DFT results

barium–bismuth neutral-atom pair in isolation, minimum-energy electronic state among those found by scalar-relativistic r²SCAN => energy of the highest occupied orbital at an internuclear distance of 0.9 Å -3.39 eV, energy of the highest occupied orbital at an internuclear distance of 1 Å -3.17 eV, energy of the highest occupied orbital at an internuclear distance of 1.1 Å -2.86 eV, energy of the highest occupied orbital at an internuclear distance of 1.2 Å -2.77 eV, energy of the highest occupied orbital at an internuclear distance of 1.3 Å -2.13 eV, energy of the highest occupied orbital at an internuclear distance of 1.4 Å -2.17 eV
an isolated pair of neutral K and Sr atoms, lowest electronic state found by scalar-relativistic r²SCAN => energy of the highest occupied orbital at an internuclear distance of 0.25 Å -3.15 eV, energy of the highest occupied orbital at an internuclear distance of 0.3 Å -3.04 eV, energy of the highest occupied orbital at an internuclear distance of 0.35 Å -2.82 eV, energy of the highest occupied orbital at an internuclear distance of 0.4 Å -2.92 eV, energy of the highest occupied orbital at an internuclear distance of 0.45 Å -2.70 eV, energy of the highest occupied orbital at an internuclear distance of 0.5 Å -2.68 eV
silicon–indium neutral-atom pair in isolation, minimum-energy electronic state among those found by scalar-relativistic r²SCAN => energy of the highest occupied orbital at an internuclear distance of 1.2 Å -5.85 eV, energy of the highest occupied orbital at an internuclear distance of 1.3 Å -5.68 eV, energy of the highest occupied orbital at an internuclear distance of 1.4 Å -5.53 eV, energy of the highest occupied orbital at an internuclear distance of 1.5 Å -5.37 eV, energy of the highest occupied orbital at an internuclear distance of 1.6 Å -5.21 eV, energy of the highest occupied orbital at an internuclear distance of 1.8 Å -4.89 eV
sodium–gallium neutral-atom pair in isolation, minimum-energy electronic state among those found by scalar-relativistic r²SCAN => energy of the highest occupied orbital at an internuclear distance of 0.45 Å -5.22 eV, energy of the highest occupied orbital at an internuclear distance of 0.5 Å -4.44 eV, energy of the highest occupied orbital at an internuclear distance of 0.6 Å -4.76 eV, energy of the highest occupied orbital at an internuclear distance of 0.7 Å -4.42 eV, energy of the highest occupied orbital at an internuclear distance of 0.8 Å -4.86 eV, energy of the highest occupied orbital at an internuclear distance of 0.9 Å -4.41 eV
chromium–nickel neutral-atom pair in isolation, minimum-energy electronic state among those found by scalar-relativistic r²SCAN => energy of the highest occupied orbital at an internuclear distance of 1.2 Å -3.69 eV, energy of the highest occupied orbital at an internuclear distance of 1.3 Å -3.36 eV, energy of the highest occupied orbital at an internuclear distance of 1.4 Å -3.14 eV, energy of the highest occupied orbital at an internuclear distance of 1.5 Å -3.20 eV, energy of the highest occupied orbital at an internuclear distance of 1.6 Å -3.36 eV, energy of the highest occupied orbital at an internuclear distance of 1.8 Å -3.61 eV
oxygen–krypton neutral-atom pair in isolation, minimum-energy electronic state among those found by scalar-relativistic r²SCAN => energy of the highest occupied orbital at an internuclear distance of 1.6 Å -6.31 eV, energy of the highest occupied orbital at an internuclear distance of 1.8 Å -6.47 eV, energy of the highest occupied orbital at an internuclear distance of 2 Å -6.87 eV, energy of the highest occupied orbital at an internuclear distance of 2.2 Å -7.10 eV, energy of the highest occupied orbital at an internuclear distance of 2.4 Å -7.34 eV, energy of the highest occupied orbital at an internuclear distance of 2.6 Å -7.54 eV
an isolated pair of neutral C and Tl atoms, lowest electronic state found by scalar-relativistic r²SCAN => energy of the highest occupied orbital at an internuclear distance of 1.8 Å -4.98 eV, energy of the highest occupied orbital at an internuclear distance of 2 Å -5.21 eV
phosphorus–calcium neutral-atom pair in isolation, minimum-energy electronic state among those found by scalar-relativistic r²SCAN => energy of the highest occupied orbital at an internuclear distance of 1.6 Å -3.25 eV, energy of the highest occupied orbital at an internuclear distance of 1.8 Å -3.87 eV, energy of the highest occupied orbital at an internuclear distance of 2 Å -3.82 eV, energy of the highest occupied orbital at an internuclear distance of 2.2 Å -3.89 eV